Simulation summary

AsP2SbSn2Zn2 (P1) by HSE06 (remark: doubtful: it includes the strain energy of another functional's geometry) -> formation energy -0.20 eV per atom